Task: estimate the SG4 result for Pb3Sn3S2Se4 in #164.
Answer: formation energy -0.48 eV per atom

Q: What does LDA give for Hg4S2SeTe in #12 (remark: doubtful: it includes the strain energy of another functional's geometry)?
A: The formation energy is -0.08 eV per atom.

Q: What does r2SCAN give for NiCd2Zn3O6 in #146?
A: The formation energy is -1.32 eV per atom.

Task: estimate the r2SCAN result for SbNbO4 in #88.
Answer: formation energy -2.14 eV per atom

Task: estimate the PBEsol result for Na2TaNb5O16 in #1 (remark: doubtful: the cell isn't fully relaxed).
Answer: formation energy -2.69 eV per atom

Task: estimate the rev-vdW-DF2 result for RbKBaSnI6 in #146.
Answer: formation energy -1.55 eV per atom

Q: What does LDA give for CsRbK2ZnP2 in #160?
A: The formation energy is -0.40 eV per atom.

Task: estimate the RPA@r2SCAN result for ZrV4Hf in #216.
Answer: formation energy 0.04 eV per atom

Q: What does MACE-MPA-0 (machine-learned potential) give for ZrTi2CuGa2 in #139?
A: The formation energy is -0.35 eV per atom.

Q: What does mBEEF give for HfYB4 in #47?
A: The formation energy is -0.77 eV per atom.

Task: estimate the PBEsol result for KTaSe2 in #187.
Answer: formation energy -0.95 eV per atom

Task: estimate the PBEsol result for Tl2SBr6 in Fm-3m.
Answer: formation energy -0.53 eV per atom

Task: estimate the MACE-MPA-0 (machine-learned potential) result for Sc6InBi2S3 in #12.
Answer: formation energy -1.20 eV per atom

Q: What does MACE-MPA-0 (machine-learned potential) give for Ba2Zn2SnAs in #187?
A: The formation energy is -0.61 eV per atom.

Q: What does LDA give for Ta2Mo in #164 (remark: doubtful: it includes the strain energy of another functional's geometry)?
A: The formation energy is -0.11 eV per atom.

Task: estimate the TPSS result for Ba3CaH4N4 in I4mm.
Answer: formation energy -0.60 eV per atom